At the r²SCAN+rVV10 level, a gain peak (mostly the symmetric stretch of H bonded to B and Ge) in the infrared difference spectrum (after less before, reacting groups only, field normal to the surface, 20 cm-1 line width) of the step B2H6(g) → BH3* + BH3(g) (at the two atoms of one dimer (bare Ge and bare Ge)) on otherwise H-passivated Ge(001)-(2×1) surface (slab model with a cell area of 2.6 nm²) (remark: the product may have lower forms) shows a harmonic wavenumber of 1537 cm-1.
At the rev-vdW-DF2 level, the band of the symmetric C-H stretch of CH3 bonded to Si (2 modes per cell) at the reacting site after the step O-H* + SiMe3(OEt) → O-SiMe2(OEt)* + CH4 on a-SiO2 surface at a coverage of 4.1 OH/nm² (slab model with a cell area of 1.5 nm²) (remark: such values missed their lab check in r2SCAN+rVV10; one small patch, and a learned potential made the glass; the product may have lower forms) shows a harmonic wavenumber (intensity-weighted mean) of 2946 cm-1.
According to r²SCAN+rVV10, the band of the free N-H stretch of hydrogen-bonded NH2 bonded to Ga (one mode per cell) at the reacting site after the step N-H* + HfCl4 → N-HfCl3* + HCl on GaN(10-10) surface with each top-layer Ga capped by one NH2 and each top-layer N by one H (slab model with a cell area of 1.0 nm²) (remark: the product may have lower forms) has a harmonic wavenumber of 3508 cm-1 and a harmonic wavenumber with D in place of H of 2568 cm-1.
At the r²SCAN+rVV10 level, the band of the rock of CH3 bonded to Si (mixed with the antisymmetric Si-C stretch of CH3 bonded to Si; motion of the slab's own bonds; the 3rd highest in wavenumber of 3 such; 2 modes per cell) at the reacting site after the step N-H* + SiMe3(NMe2) → N-SiMe3* + HNMe2 on β-Si3N4(10-10) (NH2: 4.5 nm⁻², NH: 4.5 nm⁻²) (slab model with a cell area of 1.3 nm²) (remark: such values missed their lab check in r2SCAN+rVV10; the product may have lower forms; less sure, as it couples to atoms that were held) shows a harmonic wavenumber (intensity-weighted mean) of 662 cm-1.